At the DFT-r2SCAN level, a N-on-O substitution in ferroelectric lithium tantalate shows a unpaired electrons (charge +5) of 0.0, a unpaired electrons (charge +4) of 1, a unpaired electrons (charge +2) of 1, a unpaired electrons (charge -1) of 0.0, a local moment on the N atom (charge +4, in its PAW sphere) of 0.46 μB and a local moment on the N atom (charge +2, in its PAW sphere) of 0.46 μB.
At the DFT-r2SCAN level, a vanadium-on-Ge substitution in zinc-blende GeSi in F-43m, no. 216 shows a unpaired electrons (charge -1) of 2 and a local moment on the V atom (charge -1, in its PAW sphere) of 1.82 μB.
According to DFT-r2SCAN, La on Ga's site in wurtzite GaN in P63mc has a unpaired electrons (charge +1) of 1, a unpaired electrons (charge 0) of 0.0 and a local moment on the La atom (charge +1, in its PAW sphere) of 0.08 μB.
According to DFT-r2SCAN, interstitial Fe in BN in F-43m (remark: a lower state may be missing) has a unpaired electrons (charge +2) of 0.0, a unpaired electrons (charge +1) of 1, a unpaired electrons (charge 0) of 2, a unpaired electrons (charge -1) of 1, a local moment on the Fe atom (charge +1, in its PAW sphere) of 0.84 μB and a local moment on the Fe atom (charge 0, in its PAW sphere) of 1.73 μB.
According to DFT-r2SCAN, interstitial Cr in m-hafnium dioxide (remark: a lower state may be missing) has a unpaired electrons (charge -2) of 2, a local moment on the Cr atom (charge +5, in its PAW sphere) of 0.98 μB, a local moment on the Cr atom (charge +4, in its PAW sphere) of 1.77 μB, a local moment on the Cr atom (charge +3, in its PAW sphere) of 2.50 μB, a local moment on the Cr atom (charge +2, in its PAW sphere) of 3.14 μB and a local moment on the Cr atom (charge +1, in its PAW sphere) of 2.50 μB.
At the DFT-r2SCAN level, interstitial Si in zinc(II) selenide (remark: the spin is unsure; a lower state may be missing) shows a unpaired electrons (charge +2) of 0.0, a unpaired electrons (charge +1) of 1, a unpaired electrons (charge 0) of 0.0, a unpaired electrons (charge -1) of 1, a local moment on the Si atom (charge +1, in its PAW sphere) of 0.16 μB and a local moment on the Si atom (charge -1, in its PAW sphere) of 0.16 μB.
According to DFT-r2SCAN, interstitial F in bixbyite indium sesquioxide (remark: a lower state may be missing) has a unpaired electrons (charge 0) of 1 and a unpaired electrons (charge -1) of 0.0.
At the DFT-r2SCAN level, a Ca-on-C substitution in 3C-silicon carbide in F-43m, no. 216 (remark: the spin is unsure) shows a unpaired electrons (charge +4) of 0.0, a unpaired electrons (charge +3) of 1, a unpaired electrons (charge +2) of 0.0, a unpaired electrons (charge +1) of 1, a unpaired electrons (charge 0) of 2 and a local moment on the Ca atom (charge +3, in its PAW sphere) of 0.05 μB.
At the DFT-r2SCAN level, interstitial Si in wurtzite AlN in P63mc (remark: the spin is unsure; a lower state may be missing) shows a unpaired electrons (charge +2) of 0.0, a unpaired electrons (charge -1) of 1, a unpaired electrons (charge -2) of 0.0 and a local moment on the Si atom (charge -1, in its PAW sphere) of 0.20 μB.
According to DFT-r2SCAN, a B-on-Ga substitution in indium gallium zinc oxide in R3m, no. 160 has a unpaired electrons (charge +2) of 0.0, a unpaired electrons (charge +1) of 1 and a unpaired electrons (charge 0) of 0.0.
At the r²SCAN+rVV10 level, interstitial Ta in CdI2-type hafnium disulphide (remark: a lower state may be missing; the spin is unsure) shows a unpaired electrons (charge +5) of 0.0, a unpaired electrons (charge +4) of 1, a unpaired electrons (charge +2) of 1, a unpaired electrons (charge +1) of 2, a unpaired electrons (charge 0) of 1 and a local moment on the Ta atom (charge +4, in its PAW sphere) of 0.40 μB.
According to DFT-r2SCAN, Cd on Ga's site in GaAl7N8 in Cm (an ordered alloy) has a unpaired electrons (charge 0) of 1 and a unpaired electrons (charge -1) of 0.0.
According to DFT-r2SCAN, a Sb-on-Ca substitution in fluorite calcium fluoride has a unpaired electrons (charge +1) of 0.0, a unpaired electrons (charge -1) of 0.0, a unpaired electrons (charge -2) of 1 and a unpaired electrons (charge -3) of 0.0.
According to DFT-r2SCAN, As on O's site in α-quartz SiO2 in P3221 has a unpaired electrons (charge +4) of 1, a unpaired electrons (charge +3) of 0.0, a unpaired electrons (charge +2) of 1, a unpaired electrons (charge +1) of 0.0, a unpaired electrons (charge 0) of 1 and a unpaired electrons (charge -1) of 0.0.
At the DFT-r2SCAN level, a H-on-O substitution in rutile titania in P42/mnm, no. 136 shows a unpaired electrons (charge +1) of 0.0 and a unpaired electrons (charge 0) of 1.
According to r²SCAN+rVV10, Br on S's site in 2H-MoS2 in P63/mmc (remark: the spin is unsure) has a unpaired electrons (charge +1) of 0.0, a unpaired electrons (charge 0) of 1, a unpaired electrons (charge -1) of 2, a local moment on the Br atom (charge 0, in its PAW sphere) of 0.07 μB and a local moment on the Br atom (charge -1, in its PAW sphere) of 0.10 μB.
At the r²SCAN+rVV10 level, interstitial Zn in hexagonal cadmium(II) sulfide (remark: a lower state may be missing) shows a unpaired electrons (charge +2) of 0.0, a unpaired electrons (charge +1) of 1 and a unpaired electrons (charge 0) of 0.0.
According to DFT-r2SCAN, a W-on-Ga substitution in gallium(III) arsenide (remark: the spin is unsure) has a unpaired electrons (charge +1) of 2, a unpaired electrons (charge -1) of 0.0 and a local moment on the W atom (charge +1, in its PAW sphere) of 1.59 μB.
According to DFT-r2SCAN, a Ru-on-Ba substitution in tetragonal barium titanium oxide in P4mm, no. 99 (remark: the perfect host is probably unstable at 0 K; the spin is unsure) has a unpaired electrons (charge -2) of 0.0, a local moment on the Ru atom (charge +2, in its PAW sphere) of 2.83 μB, a local moment on the Ru atom (charge +1, in its PAW sphere) of 0.88 μB and a local moment on the Ru atom (charge -1, in its PAW sphere) of 1.01 μB.
According to DFT-r2SCAN, a Mn-on-Si substitution in GeSi3 in P-4m2, no. 115 (ordered alloy, host site 2g (neighbors: 2 × Si, 2 × Ge, ⟨d⟩ = 2.38 Å)) has a unpaired electrons (charge +1) of 2, a unpaired electrons (charge 0) of 3, a unpaired electrons (charge -1) of 4, a local moment on the Mn atom (charge +1, in its PAW sphere) of 3.34 μB, a local moment on the Mn atom (charge 0, in its PAW sphere) of 3.53 μB and a local moment on the Mn atom (charge -1, in its PAW sphere) of 3.75 μB.
According to DFT-r2SCAN, a Mg-on-Y substitution in YAG (yttrium aluminum garnet) in Ia-3d, no. 230 has a unpaired electrons (charge +1) of 0.0, a unpaired electrons (charge 0) of 1 and a unpaired electrons (charge -1) of 0.0.
According to DFT-r2SCAN, a Ca-on-Sn substitution in tetragonal rutile stannic oxide has a unpaired electrons (charge 0) of 0.0, a unpaired electrons (charge -1) of 1 and a unpaired electrons (charge -2) of 0.0.
At the DFT-r2SCAN level, a S-on-O substitution in corundum-type gallia shows a unpaired electrons (charge +6) of 0.0, a unpaired electrons (charge +5) of 1, a unpaired electrons (charge +4) of 0.0 and a unpaired electrons (charge 0) of 0.0.
At the DFT-r2SCAN level, Be on Si's site in alpha-Si3N4 in P31c (on the 6c site with 4 N neighbours at a mean 1.73 Å) (remark: the spin is unsure) shows a unpaired electrons (charge 0) of 2, a unpaired electrons (charge -1) of 1, a unpaired electrons (charge -2) of 0.0, a local moment on the Be atom (charge 0, in its PAW sphere) of -0.02 μB and a local moment on the Be atom (charge -1, in its PAW sphere) of -0.01 μB.
According to r²SCAN+rVV10, a Ni-on-Al substitution in aluminum antimonide has a unpaired electrons (charge 0) of 3, a unpaired electrons (charge -1) of 2, a unpaired electrons (charge -2) of 1, a local moment on the Ni atom (charge 0, in its PAW sphere) of 1.19 μB, a local moment on the Ni atom (charge -1, in its PAW sphere) of 1.08 μB and a local moment on the Ni atom (charge -2, in its PAW sphere) of 0.68 μB.
At the DFT-r2SCAN level, interstitial Ta in monoclinic zirconium oxide (remark: the spin is unsure; a lower state may be missing) shows a unpaired electrons (charge +5) of 0.0, a unpaired electrons (charge +4) of 1, a unpaired electrons (charge +3) of 0.0, a unpaired electrons (charge +2) of 1, a unpaired electrons (charge +1) of 0.0 and a local moment on the Ta atom (charge +4, in its PAW sphere) of 0.44 μB.
According to DFT-r2SCAN, a Re-on-Mg substitution in magnesia (remark: the spin is unsure) has a unpaired electrons (charge +4) of 1, a unpaired electrons (charge +3) of 2, a unpaired electrons (charge +2) of 3, a unpaired electrons (charge +1) of 2, a unpaired electrons (charge 0) of 1 and a unpaired electrons (charge -1) of 0.0.